LDA predicts that wurtzite Al0.83Sc0.17N with compensating vacancies on 4.17% of the cation sites and compensating vacancies on 4.17% of the N sites (stress-free, one quasi-random Al38Sc8N46 cell) (remark: the same calculation in r2SCAN+rVV10 missed its lab check) has an electromechanical coupling kt² of 19.8 %.
B2GP-PLYP-D3(BJ)//ωB97X-D3(BJ) predicts that the gas-phase dissociative electron attachment e⁻ + Zr(NEt2)4 → Zr(NEt2)3 + NEt2⁻ (remark: not checked against measurements) has a thermochemical threshold energy at 0 K of 3.25 eV.
r2SCAN+rVV10 predicts that a surface Mo atom (bonded to O and 10 Mo, and to I of the adsorbate; 1.1 Å below the adsorbate-free surface's top heavy atom) beside intact adsorbed EtI on Mo(110), with half a layer of O in threefold hollows (2×1) (coverage 0.89 per nm²) has a bond length Mo-O of 2.09 Å, a shortest bond length Mo-Mo of 2.60 Å, a longest bond length Mo-Mo of 3.22 Å and a bond length Mo-I (to the adsorbate) of 2.95 Å.
HSE06-D3(BJ) on r2SCAN+rVV10 geometries gives one He atom on free-standing graphene with a six-atom hole (one ring) whose 6 rim atoms each carry one H (remark: r2SCAN+rVV10 missed its lab check on the few such cases measured; partly strain, at r2SCAN+rVV10's lattice constant) an energy relative to the free gas (at the transition state for passing through) of 0.42 eV and a barrier to pass through the sheet from its physisorption well of 0.44 eV.
r2SCAN predicts that an O atom (of a hydroxyl; neighbours Ga at 2.02 Å (which has 6 O), In at 2.23 Å (5 O), In at 2.48 Å (5 O); H at 0.981 Å; 0.98 Å from the defect) at interstitial H (charge +1; as a hydroxyl; nearest metals In at 2.3 Å, Ga at 2.4 Å, In at 2.5 Å, Ga at 2.6 Å and Ga at 2.9 Å) in non-crystalline InGaZnO4 (remark: not checked against measurements; a learned potential made the glass; without the cell's charged background, about 0.2 eV higher per unit of positive charge; with the core hole its sign may differ) has an initial-state O 1s binding-energy shift (relative to its element's mean in the defect-free film) of 0.73 eV and an initial-state O 1s binding-energy shift (relative to the same atom without the defect) of 1.38 eV.
RPBE ΔSCF on r2SCAN+rVV10 geometries predicts that an F atom (bonded to 3 Rh of the surface; one of 2 alike) of reacted F2 (split into 2 × F (on Rh)) on pristine Rh(111) (adsorbate coverage of 1.01 per nm²) (remark: its lab check passed, but had no case like this; other products may be lower) has a core-level F 1s binding energy (from the Fermi level, calibrated to one measured line) of 682.74 eV.
B3LYP-D4/C-PCM predicts that the first intermediate in the aqueous cleavage of the Zr-O bond of ZrF3-OZr(OH)3 (a cluster model of ZrO2) by HF with H3O⁺ (3 further explicit waters, etchant at 1 mol/L, its parts already together, a path on which the metal first binds the new group; at this point: with the bond whole and a new group other than water on the metal) has a Zr-O distance (bond to the leaving group) of 2.187 Å.
r2SCAN+rVV10 gives one Ru adatom on the Ir(111) surface biaxially compressed by 1.5% a distance to the nearest Ir atom (at its lowest site) of 2.48 Å, a height above the clean surface's outermost atom (at its lowest site) of 1.95 Å, a Bader charge (at its lowest site) of 0.36 e, a magnitude of its Hirshfeld spin moment (at its lowest site) of 2.36 μB and an energy in the hcp hollow less that in the fcc hollow of -0.036 eV.
DD-r2SCAN gives the complex formed by As at a substitutional site and C at a substitutional site in Si (M_tot = 0 μ_B at q = +1, M_tot = 1 μ_B at q = 0) (remark: the pair isn't bound at some charges) a transition level above valence band (+1/0) of 0.50 eV and a transition level below conduction band (+1/0) of 0.65 eV.
optB88-vdW//rev-vdW-DF2 gives Ru(acac)(CO)2 adsorbed on Ru(0001) precovered with 15.7 Si per nm² (1.59 nm² cell, acac: acetylacetonate) (remark: the same calculation in rev-vdW-DF2 missed its lab check on clean surfaces; the search may have missed a lower arrangement of the layer; it binds differently on the clean surface) a change in adsorption energy from the clean surface (positive if weaker) of -0.04 eV.
HSE06 predicts that N on O's site next to a vacancy of O in Si2N2O (Cmc21) (charge +2, spin 1/2, about Cs symmetry, nucleus: Si with 1 O at 1.62 Å and 3 N at 1.71 to 1.73 Å, 3.88 Å from the atom with the most spin, mean of 2 alike) has a net spin on the atom (in its Voronoi cell) of 0.000 electrons.
ωB97M-V//ωB97X-D3(BJ) predicts that the ligand-exchange pathway from Al(C2H5)3 + SiH2Cl2 to Al(C2H5)2Cl + SiH2ClCH2CH3 in the gas phase has a Eckart tunneling factor at the highest transition state (100 °C) of 1, a Eckart tunneling factor at the highest transition state (200 °C) of 1, a Eckart tunneling factor at the highest transition state (300 °C) of 1 and a Eckart tunneling factor at the highest transition state (400 °C) of 1.
ωB97M(2)//PBE0-D3(BJ) gives the gas-phase reaction Ga(OiPr) → GaH + Me2CO (remark: not checked against measurements) a reaction enthalpy at 298 K of 183.8 kJ/mol.
r2SCAN+rVV10 predicts that the reaction HfCp2Cl2 → C10H9Cl2Hf* + H* (by C-H scission; HfCp2Cl2 = dichlorobis(cyclopentadienyl)hafnium) at a full inhibitor layer of aniline (bound by aniline → C6H6N* + ½ H2; 2.0 per nm²) on bare W(110) surface (supercell area of 1.48 nm²) (remark: not checked against measurements) has a transition-state energy (relative to the separated reactants) of -0.48 eV, an activation barrier (from the adsorbed state) of 0.56 eV, a shift of the transition-state energy by the inhibitor (inhibited less uninhibited surface, each at its best site) of 1.85 eV and a reaction energy (from the separated reactants to the adsorbed products) of -1.45 eV.
HSE06-D3(BJ)//r2SCAN+rVV10 predicts that the reaction O-H* + HfI4 → O-HfI3* + HI at a full inhibitor layer of (dimethylamino)trimethylsilane (bound by SiMe3(NMe2) + H* → SiC3H9* + C2H7N; 2.5 per nm²), less one molecule per cell, on amorphous HfO2 with 6.7 OH/nm² (supercell area of 1.19 nm²) (remark: not checked against measurements; one patch of a glass that a learned potential made) has a reaction energy (from the separated reactants to the adsorbed products) of -2.59 eV and a reaction energy (from the separated reactants to the separated products) of -1.97 eV.
PBE0-D3(BJ)//ωB97X-D3(BJ) predicts that CS⁺ formation from gas-phase CS2 (e⁻ + CS2 → CS⁺ + S + 2e⁻) (remark: not checked against measurements) has a thermochemical threshold energy at 0 K of 16.22 eV.